DFT results

crystal	space group	case	theory	remark	substitution energy [eV]
titanium aluminide	P-6m2, hexagonal	point defect Si_Al, 1/18 substitution	DFT (PBE)	-	-0.5
Ti7WC4	R3m	B substituting for C (next to 6 Ti), 1 in 8	DFT (PBEsol)	-	1.3
ordered Ge0.25Si0.75C	P3m1, trigonal	point defect N_C (site 4 of 4), 1/16 substitution	DFT (PBE)	-	0.2
MgPd6Au	P4/mmm	Ni substituting for Pd (next to 4 Au and 8 Pd), 1 in 24	DFT (PBEsol)	-	0.4
ordered Ge1.5Si1.5N4	P-6, hexagonal	point defect Al_Si, 1/6 substitution	MACE-MPA-0 (machine-learned potential)	-	0.5
TaSn3Se8	-	point defect Sb_Sn (site 1 of 2) in a sheet, 1/6 substitution	MACE-MPA-0 (machine-learned potential)	-	0.4
Sr3Ca2O5	C2/m	Ba substituting for Sr (site 2 of 2), 1 in 9	DFT (PBE)	doubtful: it includes the strain energy of another functional's geometry	0.9
NiSi3P4	I-42m, tetragonal	point defect As_Si (site 2 of 2), 1/12 substitution	DFT (PBEsol)	-	1.5
GeSi2O6	C2, monoclinic	point defect Bi_Ge, 1/4 substitution	DFT (PBE)	doubtful: it includes the strain energy of another functional's geometry	3.5
TaNbMo2Al12	Pmmm	W substituting for Mo, 1 in 4	DFT (PBEsol)	doubtful: the cell isn't fully relaxed	0.6
GdCo5	P6/mmm	Lu substituting for Gd, 1 in 6	DFT (PBEsol)	not the ground state	-0.3
ordered Mg0.5Zn0.5O	C2/m, monoclinic	point defect P_O (next to 3 Mg and 3 Zn), 1/16 substitution	DFT (PBEsol)	-	7.0
ordered MgS0.5Se0.5	P-4m2, tetragonal	point defect Cl_Se, 1/8 substitution	PET-OMat-S (machine-learned potential)	-	0.1
zinc-blende BeSe	F-43m	Te substituting for Se, 1 in 27	TPSS	doubtful: it includes the strain energy of another functional's geometry	1.3
Ag3Pb3AuSb	Pmm2, orthorhombic	point defect Zn_Sb, 1/4 substitution	DFT (PBEsol)	doubtful	0.0
Ba2OI2	Ibam, orthorhombic	point defect P_O, 1/10 substitution	DFT-LDA	-	6.5
PdNiSi2	Pmn21, orthorhombic	point defect Zn_Si (site 2 of 2), 1/16 substitution	PET-OMat-S (machine-learned potential)	-	0.2
zincblende indium antimonide	F-43m, cubic	point defect Cd_In, 1/16 substitution	DFT (PBE)	doubtful	0.4
WHfSTe3	P3m1, trigonal	point defect Ta_Hf, 1/4 substitution	optB88-vdW	-	1.5
ordered Sn0.0625Ge0.9375	P3m1, trigonal	point defect Sb_Ge (site 5 of 15), 1/45 substitution	MACE-MPA-0 (machine-learned potential)	-	0.3
Al2NP	R-3m	C substituting for N, 1 in 7	r2SCAN meta-GGA	doubtful: it includes the strain energy of another functional's geometry	0.7
rocksalt titanium carbide	-	point defect W_Ti, 1/16 substitution	PET-OMat-S (machine-learned potential)	-	0.8
ordered MoS1.5Se0.5	P3m1, trigonal	point defect As_S (site 3 of 3), 1/12 substitution	DFT-LDA	doubtful: it includes the strain energy of another functional's geometry	2.0
InAlAsSb	P3m1, trigonal	point defect Ge_Sb, 1/9 substitution	DFT-LDA	-	0.2